Simulation summary

formula  space group  case  measured  functional  remark  result
MgPbSn<sub>4</sub>Se<sub>6</sub> (magnesium lead tin selenide)  P2/m  neutral Se-site vacancy (V<sub>Se</sub>) (site 4 of 4), simulation box of 24 atoms  -  r²SCAN  -  calculated widest gap near the Fermi level 0.210 eV; calculated gap between filled and empty levels 0.210 eV
RbSbS<sub>2</sub>  P-1  Cl-for-S substitution (Cl<sub>S</sub>) (site 1 of 4), 1 of 16 replaced  -  r²SCAN  -  calculated widest gap near the Fermi level 0.833 eV; calculated gap between filled and empty levels 0.833 eV
MgZn5S5Se  P3m1  -  -  HSE  -  calculated widest gap near the Fermi level 2.774 eV; calculated gap between filled and empty levels 2.774 eV
BaV2P4O14  P-1  -  -  HSE  doubtful  calculated widest gap near the Fermi level 3.224 eV
In4GaP4As  I-4m2  neutral As-on-In antisite (next to 4 P), 30-atom cell  -  r²SCAN  -  calculated widest gap near the Fermi level 0.405 eV; calculated gap between filled and empty levels 0.405 eV
Mg<sub>2</sub>AsPO<sub>7</sub>  Cm  -  -  r²SCAN  -  calculated widest gap near the Fermi level 4.991 eV; calculated gap between filled and empty levels 4.991 eV
Ag<sub>2</sub>HgSiSSe<sub>3</sub>  Cm  Te-for-S substitution (Te<sub>S</sub>), 1 of 4 replaced  -  HSE03+SOC  -  calculated widest gap near the Fermi level 0.610 eV; calculated gap between filled and empty levels 0.610 eV
Zn<sub>2</sub>TiO<sub>4</sub> (dizinc titanate)  Fd-3m  neutral Ti-site vacancy (V<sub>Ti</sub>), simulation box of 28 atoms  undoped Zn2TiO4 (cubic inverse spinel, Fd-3m): optical gap = 3.56 eV (direct Tauc plot, phase assigned within multiphase powder, diffuse reflectance Tauc plot)  HSE  -  calculated widest gap near the Fermi level 2.362 eV; calculated gap between filled and empty levels 0.724 eV; net spin moment of the cell 4 μB; largest spin moment on one atom 0.768 μB
AgCuCdSnSe<sub>4</sub>  I-4  Cl-for-Se substitution (Cl<sub>Se</sub>), 1 of 20 replaced  -  HSE  -  calculated widest gap near the Fermi level 0.693 eV; calculated gap between filled and empty levels 0.000 eV
BeZn<sub>7</sub>Te<sub>8</sub> (beryllium zinc telluride)  Amm2  -  -  GGA-PBEsol  -  calculated widest gap near the Fermi level 1.482 eV; calculated gap between filled and empty levels 1.482 eV
ordered GaP<sub>0.5</sub>As<sub>0.5</sub>  Pmc2<sub>1</sub>  Al-for-Ga substitution (Al<sub>Ga</sub>) (site 4 of 4), 12.5% Al doping  undoped GaP0.5As0.5 (alloy, F-43m): band gap = 2.05 eV  GW (G₀W₀@HSE06)  -  calculated widest gap near the Fermi level 1.863 eV; calculated gap between filled and empty levels 1.863 eV
Rb<sub>2</sub>CdNiF<sub>6</sub> (rubidium cadmium nickel fluoride)  Fm-3m  -  -  DD-r2SCANH  not the ground state  calculated widest gap near the Fermi level 8.178 eV; calculated gap between filled and empty levels 8.178 eV; largest spin moment on one atom 1.846 μB
Sr<sub>2</sub>Bi<sub>2</sub>O<sub>2</sub>S<sub>3</sub>  C2/m  Se-for-O substitution (Se<sub>O</sub>), 1 of 6 replaced  -  ωB97X  -  calculated widest gap near the Fermi level 6.430 eV; calculated gap between filled and empty levels 6.430 eV
Tl<sub>5</sub>F<sub>3</sub>Br<sub>2</sub>  C2/m  -  -  HSE  -  calculated widest gap near the Fermi level 3.316 eV; calculated gap between filled and empty levels 3.316 eV
CsTe (cesium telluride)  Pbam  Ba-for-Cs substitution (Ba<sub>Cs</sub>), 12.5% Ba doping  -  HSE  -  calculated widest gap near the Fermi level 0.911 eV; calculated gap between filled and empty levels 0.000 eV; net spin moment of the cell 1 μB; largest spin moment on one atom 0.141 μB
pyrite-type PtP2  Pa-3  Co substituting for Pt, 1 in 8  -  DFT-LDA  -  calculated widest gap near the Fermi level 0.865 eV; calculated gap between filled and empty levels 0.000 eV